Simulation summary

| Crystal | Space group | System | Functional | Remark | Result |
|---|---|---|---|---|---|
| SnAs3 | Pmm2, #25 | - | PBEsol+D3(BJ) | doubtful | mean Fermi velocity 6.600 10⁵ m/s |
| VMgO3 | Cmcm, #63 | under biaxial strain of +0.8% in the (100) plane | r2SCAN meta-GGA | - | lowest optical phonon at the zone centre (negative if imaginary) 98.73 cm⁻¹ |
| KNaLi2S2 | P4mm | - | HSE06 hybrid DFT | - | lattice constant a 4.138 Å; lattice constant c 7.031 Å; density 1.932 g/cm³; mean distance to the nearest neighbour 2.653 Å |
| NiMnO2 | Cmmm, #65 | 8 GPa | r2SCAN meta-GGA | - | lowest optical phonon at the zone centre (negative if imaginary) 136.2 cm⁻¹ |
| TiAuB | P-3m1 | - | DFT (PBEsol) | - | elastic constant C33 308.3 GPa; elastic constant C44 75.45 GPa; Drude plasma energy (mean over directions) 2.649 eV; Drude plasma energy (in the basal plane) 2.727 eV; Drude plasma energy (along c) 2.485 eV; resistivity times mean free path, ρλ (mean over directions) 21.94 10⁻¹⁶ Ω m² |
| Mg3SSe2 | Immm, #71 | - | r2SCAN meta-GGA | - | formation energy -1.53 eV per atom |
| PtB2 | Pmmn | - | TM | - | formation energy 0.18 eV per atom |
| HfSH2 | R3m, #160 | - | HSE06 hybrid DFT | without LO-TO splitting | highest zone-center phonon frequency 1480 cm⁻¹ |